Simulation summary

## a shorted capacitor of wurtzite Al0.67Sc0.33N (0001) between Mo(110) electrodes, 8 cation planes thick, ordered alloy with zigzag chains of the rarer cation, bcc Mo strained to fit the film, abrupt single-domain model, with 1/3 H added for each outermost cation at its top interface, polarized toward the top interface
r²SCAN+rVV10 results
remark: the same calculation in HSE06 missed its lab check
Φ<sub>n</sub> (P pointing away from the interface): 1.09 eV
electron barrier Φ<sub>e</sub> at the interface with positive bound polarization charge: 1.39 eV
p-type Schottky barrier with polarisation pointing away from the interface: 2.27 eV
depth of the valence-band maximum below the electrode Fermi level (P toward the interface): 1.97 eV